Computed values

Cu1 O1 Se1 Y1 (P4/nmm) | PBEsol | harmonic average of the effective mass of holes over crystal directions 0.522 mₑ | G_Hill 40.90 GPa | E_Hill 106.9 GPa | elastic constant C11 190.4 GPa | elastic constant C12 56.60 GPa